Simulation summary

the reaction Si2H6* → SiH3SiH2* + H* on Rh(211) precovered with 1.7 hfac per nm², 1.78 nm² cell, hfac: hexafluoroacetylacetonate
functional: rev-vdW-DF2
remark: this method missed its lab check on clean surfaces' barriers; the layer rearranges into a higher form than its reference, and a lower one may exist; an adsorbate has partly split; an adsorbed state may be short-lived; the layer has a lower arrangement that the search missed; the search may have missed a lower arrangement of the layer; the saddle is mainly another motion than the bond's breaking
ETS − E(separately adsorbed products): 3.18 eV

PtAl2 (platinum dialuminide) (Fm-3m), vacancy-mediated migration of Bi, substitutional on the Al site, paired with an Al vacancy, chemical potentials limited by the elemental phases or spontaneous vacancy formation, competing compounds neglected
functional: RPBE on r²SCAN geometries
remark: the same calculation in r2SCAN missed its lab check; diffusion in real samples may be far faster
Q with thermal equilibrium vacancies (Pt-rich limit): 1.24 eV
Q with thermal equilibrium vacancies (Al-rich limit): 2.56 eV

CoSi2 (cobalt disilicide) (Fm-3m), Pd_i diffusion
functional: r²SCAN
remark: a structure wasn't relaxed in its final electronic state
Q_Bader(Pd), lowest-energy state: -1.48 e
magnetic moment of Pd in the lowest-energy state: 0 μB
ΔV_rel (ground state): 11.0 Å^3
shortest Pd–Si interatomic distance in the most stable configuration: 2.44 Å

adjacent in-plane (Cl_S)2 pair in free-standing monolayer 2H-MoS2
functional: dielectric-dependent range-separated hybrid r²SCAN
remark: such values missed their lab check
trap level Et − Ev (+2/+1): 0.58 eV
trap depth Ec − Et (+2/+1): 2.17 eV
defect level ε(+2/+1) with respect to the vacuum level: -6.08 eV
trap level Et − Ev (+1/0): 1.52 eV
trap depth Ec − Et (+1/0): 1.23 eV
defect level ε(+1/0) with respect to the vacuum level: -5.14 eV

c-silicon, S–Sn complex (S_Si–Sn_Si), charge +1, spin 1/2, about C3v symmetry, nucleus: Si with 4 Si at 2.36 Å, 5.85 Å from the atom with the most spin, mean of 3 alike
functional: r²SCAN on HSE06 geometries
remark: probably depends on the cell's size; the isotropic part lacks core polarization
isotropic hyperfine interaction with the ²⁹Si nucleus: -13.5 MHz
²⁹Si dipolar hyperfine coupling T (A∥ = a_iso + 2T): -0.37 MHz

amorphous In-Ga-O with In:Ga = 1:1, O atom (bonded to 3 In and 1 Ga; 3.52 Å from the defect) at interstitial H (charge -1; as H on metal; nearest metals Ga at 1.5 Å, In at 2.0 Å, In at 2.8 Å, Ga at 3.1 Å and In at 3.5 Å)
functional: r²SCAN
remark: not checked against measurements; a learned potential made the glass; usually not the lowest form at this charge; without the cell's charged background, about 0.2 eV higher per unit of positive charge; with the core hole its sign may differ
initial-state O 1s core-level shift (CLS) from the mean O binding energy in the defect-free film: -0.50 eV
initial-state chemical shift of the O 1s XPS binding energy from the same atom's defect-free value: 0.04 eV

[Ga(H2O)6]³⁺(aq) + C6H15NO3(aq) ⇌ [Ga(C6H15NO3)(H2O)5]³⁺(aq) + H2O, ligand, in any protonation state: triethanolamine
functional: PBE0-D3(BJ)/SMD//B3LYP-D4 with 12 explicit outer waters
remark: the same calculation in ωB97M-V/SMD missed its lab check; the method's mean absolute error on like measurements is 3.3 log units
log K for binding at 25 °C: 6.6

NiAl (Pm-3m), Y migration by the vacancy mechanism, starting from Y on Ni's site and a vacancy of Ni, whose lowest pair has Y moved to Al's site, rich limits set by the pure elements or spontaneous vacancies, ignoring other compounds
functional: RPBE on r²SCAN geometries
remark: the same calculation in r2SCAN missed its lab check; may not be converged with the cell's size; an upper bound; diffusion in real samples may be far faster
Q with thermal equilibrium vacancies (Ni-rich limit): 2.99 eV
Q with thermal equilibrium vacancies (Al-rich limit): 1.95 eV

a-Al2O3/a-InGaZnO4 stack, Zn atom (bonded to 4 O at 1.92 to 2.08 Å; 3.3 Å from the defect's centre; 1.7 Å into the amorphous InGaZnO4 from the interface) at an O vacancy with added 2 H (charge +4; 1.9 Å into the amorphous InGaZnO4 from the interface) in a stack
functional: PBEsol ΔSCF on HSE06 geometries
remark: atoms' shifts narrowly missed their lab check; one small model of the interface; includes a wider rearrangement of the stack; atoms move off their sites; the passivant doesn't stay bonded at the defect
ΔEB(Zn 2p) relative to the same atom in the defect-free system: 0.62 eV
initial-state part of the defect-induced Zn 2p BE shift (same atom, with vs. without the defect): 0.60 eV
final-state contribution to the Zn 2p core-level shift relative to the same atom without the defect: 0.02 eV

sinoite (disilicon dinitride oxide), C–C complex (C_N–C_N), charge 0, spin 1, about C1 symmetry, nucleus: Si with 1 O at 1.63 Å, 2 N at 1.72 to 1.73 Å and 1 C at 1.80 Å, 3.55 Å from the atom with the most spin
functional: PBEsol on HSE06 geometries
net unpaired spin inside the atomic Voronoi polyhedron: 0.019 electrons

gaseous Cr(CO)4(CNMe), name: tetracarbonyl(methyl isocyanide)chromium
functional: ωB97M-V//ωB97X-D3(BJ)
remark: not checked against measurements; the double hybrid and the other functionals disagree
vertical electron affinity (VEA): 1.02 eV

unmodified MgO (100) surface, ordered monolayer of the sulfonic acid C18H38O3S (R-SO3H → RSO3* + H*, R = octadecyl, H* on a surface anion), packing density 3.25 molecules/nm², 2 per supercell
functional: r²SCAN+rVV10 on rev-vdW-DF2 geometries
remark: not checked against measurements
reaction energy per molecule relative to the uncoated surface and gas-phase molecules (negative = favorable): -3.70 eV

SiCl4* → SiCl3* + Cl* on Co/Si-terminated CoSi(100) with 1.9 Cp/nm² preadsorbed, surface cell area 1.56 nm²
functional: harmonic transition-state theory on RPBE//rev-vdW-DF2
remark: any barrier to entering the layer is left out; DFT didn't follow the whole path; may be too fast, as any rise to the separated fragments isn't counted
log10 γ (reaction probability per gas-phase collision with the surface, no blocking by the layer, 300 °C): -12.5

a-SiO2 surface with OH coverage of 4.1 nm⁻², etch step (*O)Si(OH)3 + H2O(g) + NH3(g) → *OH + NH3(g) + Si(OH)4(g) (H2O breaking the last Si-O back bond, with NH3 as the proton's relay; once the site has reacted with 2 H2O), surface Si with pre-reaction bonds to O of 1.60, 1.61, 1.63 and 1.64 Å, of which the 1.63 Å one breaks, lateral cell area 1.45 nm²
functional: r²SCAN+rVV10
remark: not checked against measurements; one patch of a glass that a learned potential made; one site of one small amorphous model; the reference surface relaxed to a lower form; the surface is metastable, as it has a lower form
E(slab with both reactants co-adsorbed) − E(slab) − ΣE(isolated molecules): -1.54 eV
overall reaction energy (isolated reactants to isolated products): 0.89 eV
ΔE on going from isolated reactants to isolated products at the preferred site among those tested: 0.76 eV
relative energy of the adsorbed product state (separated reactants = 0): -1.22 eV
E(both gaseous products desorbed) − E(both adsorbed): 2.11 eV

Ga2O3 in the amorphous state, O atom (bonded to 3 Ga at 1.82 to 2.00 Å) (the 2nd highest in coupling of 3 such), quenched structure 8, no defects
functional: LAK on r²SCAN geometries
remark: such values missed their lab check; a learned potential made the glass
¹⁷O quadrupolar coupling constant C_Q: 4.48 MHz

HfAl2O5 in the amorphous state, reaction Hf-O + NH3 → Hf-NH2 + H-O of one molecule with one Hf-O bond, for one 2.12 Å bond chosen as representative, with 6 O around the Hf under attack and 2 Al plus 1 Hf around the leaving O, at 117° and 132° to the bond
functional: r²SCAN+rVV10
remark: barely checked against measurements; a learned potential made the glass; other bonds change too; probably about 0.2 eV too low, to judge by coupled cluster on molecules; the search is unsure in glasses with a metal; the attacked bond doesn't fully break
TS energy (relative to the isolated molecule and bare glass): 2.42 eV

gaseous IrMeCl, name: chloro(methyl)iridium
functional: binary-encounter-Bethe (BEB) theory on G0W0 levels//ωB97X-D3(BJ)
remark: not checked against measurements; a ground state's spin is unsure
maximum total electron-impact ionization cross section: 14.1 Å²
position of the maximum in the electron ionisation cross-section: 68 eV

amorphous Ta2O5 surface at a coverage of 4.7 OH per nm², Ta atom (in C8H24N4Ta; bonded to 4 N, and to 2 O of the surface) of the adsorbed product of the step O-H* + Ta(NMe2)5 → O-Ta(NMe2)4* + HNMe2, adsorbed at a surface density of 0.79 × 10¹⁴ per cm²
functional: HSE06 ΔSCF on r²SCAN+rVV10 geometries
remark: its lab check passed, but had no case like this; one small patch, and a learned potential made the glass; the surface is metastable, as it has a lower form; its calibration, in a metal, may not carry over; the product may have lower forms; less sure for a transition metal in a compound
Ta 4f7/2 core ionization energy (relative to the vacuum level of the surface with no adsorbate, calibrated using one experimental peak): 29.38 eV

beta-silicon nitride, Hf–O complex (Hf_Si–O_i), spin magnetic moments of 1 and 0 μB in charge states -1 and -2, respectively, metastable in charge state -1
functional: HSE06 + one-dimensional multiphonon theory
remark: one charge is never the lowest (negative U); from an extrapolated curve; other routes probably dominate; such values missed their lab check badly, and real capture can be far faster
direct multiphonon hole capture cross-section at room temperature, charge state -2: 2.6e-15 cm²
direct multiphonon hole capture cross-section at 150 K, charge state -2: 3.4e-15 cm²
direct multiphonon hole capture cross-section at 450 K, charge state -2: 3.1e-15 cm²
Cp (300 K, direct multiphonon capture, defect charge q = -2 before capture): 3e-08 cm³/s
Ea(σp) near 300 K, q = -2 before capture: 0.00 eV

reaction Ru(CH2CHCHCH2)(PhEt)* → Ru(CH2CHCCH2)(PhEt)* + H* on Ru(10-15) precovered with 5.9 NH per nm², 1.69 nm² cell, PhEt: ethylbenzene
functional: rev-vdW-DF2
remark: the layer rearranges into a higher form than its reference, and a lower one may exist; the search may have missed a lower arrangement of the layer
C-H bond length in the transition state (breaking bond): 1.75 Å
rigid-slab imaginary frequency at the first-order saddle point, given as a positive number: 981 cm-1
Q_ads^TS (Bader, net): -0.72 e
ZPE difference between transition state and initial state: -0.21 eV

ZrSi2 (zirconium disilicide) (Cmcm), Ar_i diffusion, stable configuration: substitutional Ar on the Si sublattice plus the ejected Si atom
functional: r²SCAN+rVV10 on rescaled r²SCAN geometries
remark: not checked against measurements; the small cell strains the saddle, raising its energy; reaching this path from the most stable site may cost more
Em along [100] (no ZPE): 0.82 eV
diffusion barrier along [100] with r2SCAN zero-point correction: 0.81 eV

clean (110) surface of molybdenum, band of the Ga-C stretch of CH3 bonded to Ga and Mo (one mode per cell) at the reacting site after the step GaMe3 → GaMe2* + Me*, cell area 1.1 nm²
functional: r²SCAN+rVV10
remark: not checked against measurements; the product may have lower forms
integrated IR absorption intensity per cell, polarised along the surface normal: 0.7 km/mol

ferroelectric orthorhombic hafnium oxide, Mg–Y complex (Mg_Hf–Y_Hf), lowest formation energy configuration for each q
functional: DD-r²SCAN
remark: not checked against measurements
min eig(Pij), elastic dipole tensor, q = -1, EF − E_VBM = 0 (positive for expansion): -0.2 eV
P2 (principal elastic dipole components ordered P1 ≤ P2 ≤ P3, positive = expansive), q = -1, EF = E_VBM: 15.1 eV
elastic dipole tensor, max. principal value (q = -1, EF at VBM, > 0 for expansion): 18.2 eV

non-crystalline In–Ga–Zn oxide with [In]:[Ga]:[Zn] = 5:1:6, In atom (bonded to 5 O; 3.52 Å from the defect) at interstitial H (charge -1; as H on metal; nearest metals Zn at 1.6 Å, In at 2.0 Å, In at 3.3 Å, In at 3.3 Å and Zn at 3.4 Å)
functional: LAK on r²SCAN geometries
remark: such values missed their lab check, which had only other elements; a learned potential made the glass; usually not the lowest form at this charge
¹¹⁵In quadrupole coupling C_Q (eQV_zz/h): 235 MHz

wurtzite GaN (P63mc), Zn on Ga's site next to a vacancy of Ga, net spin 2 μB at charge -2 and 1 μB at charge -3, in a metastable form at charge -3
functional: HSE06
remark: the pair isn't bound at some charges; such values missed their lab check
PL band width W(0 K) for hole capture by the -3 state: 0.37 eV

aqueous cleavage of the Si-Ge bond of SiH2-Ge on an edge of a ten-atom cage cut from silicon and capped with H, as on a (100) face, with Si elsewhere (a cluster model of SiGe) by HF2⁻, 1 M etchant, 3 more waters treated explicitly, associative channel
functional: PBE0-D3(BJ)/SMD//B3LYP-D4
remark: this method missed its lab check; the change with temperature is unreliable; rough, as its top isn't a saddle; ωB97M-V's barriers for Ge and SiGe are far above those from measured etch rates
log10 k (Eyring, per bond, k in s⁻¹, 80 °C, 1 M etchant): -0.7

germanium (100)-(2×1) with a single hydrogen on each dimer atom, after 1.6 H per nm² are replaced by fluorine, reaction H(surface) + HF(g) → F(surface) + H2(g), 1.28 nm² surface cell
functional: (RPA+rSE)@PBEsol//r²SCAN+rVV10
remark: r2SCAN+rVV10 missed its lab check on metals
mean ΔE_rxn from zero up to this coverage: -0.59 eV

SiF3CH3 adsorbed on Si/Ti-terminated Ti5Si3(0001)
functional: rev-vdW-DF2
remark: this method missed its lab check on binding energies; the program warned about an electronic state
adsorption Gibbs free energy ΔG_ads(T, p) at T = 200 °C and p = 10 Pa, harmonic approximation: -0.11 eV
adsorption Gibbs free energy ΔG_ads(T, p) at T = 300 °C and p = 10 Pa, harmonic approximation: 0.15 eV
adsorption Gibbs free energy ΔG_ads(T, p) at T = 400 °C and p = 10 Pa, harmonic approximation: 0.40 eV

single interstitial W atom in a-Si3N4, charge state q = +3, electron chemical potential at midgap, average over the cells' most stable sites
functional: r²SCAN
remark: not checked against measurements; a learned potential made the glass; the guest binds to a flaw of the glass in some cells; the glass settled further in some cells
E_sol (ref. bulk W): 5.24 eV
dissolution energy with respect to a free W atom: -2.69 eV

the second intermediate in the aqueous cleavage of the Ge-O bond of Ge(OH)3-OGe(OH)3 (a cluster model of GeO2) by H3PO4, 4 further explicit waters, etchant at 1 mol/L, associative path; at this point: adduct
functional: B3LYP-D4/C-PCM
d(Ge–O) for the bond to the leaving group: 2.074 Å

interstitial O at the Σ5 (210)[001] symmetric tilt grain boundary in rock-salt TiN, 1 solute atom per 0.80 nm²
functional: RPBE
remark: not checked against measurements
ground-state-site segregation energy from an interstitial site in bulk TiN (negative if energetically favourable): -5.00 eV

non-crystalline In–Ga–Zn oxide with [In]:[Ga]:[Zn] = 1:1:4, O atom (bonded to 1 In, 2 Ga and 1 Zn; 2.83 Å from the defect) at an O vacancy holding one H (charge -1; as H on metal; the missing O was bonded to 1 In and 2 Zn; nearest metals Zn at 1.6 Å, Zn at 1.8 Å, In at 1.8 Å, In at 2.8 Å and Zn at 2.8 Å)
functional: LAK on r²SCAN geometries
remark: such values missed their lab check; a learned potential made the glass; metals trap two of the electrons, and in HSE06 such forms are almost never as stable as charge +1
¹⁷O quadrupolar coupling constant C_Q: 3.34 MHz